DFT results

With r2SCAN, we obtain for Al substituting for Rh at the coincidence interface of RhAl(110) with O-terminated α-quartz SiO2(0001) (most stable site, one antisite atom per 1.25 nm², matched at 10:6 surface cells, rotated by 0°, SiO2 strained by 0.9% and -1.1%) (remark: an idealized interface, with no sites tried inside the SiO2; the partner has distorted) a shortest Al-Rh distance from the antisite atom of 2.53 Å, a shortest Al-Al distance from the antisite atom of 2.84 Å, a shortest Al-O distance from the antisite atom of 3.25 Å, a Bader charge of the Al antisite atom of 1.81 e and a Voronoi volume of the Al antisite atom of 16.7 Å³.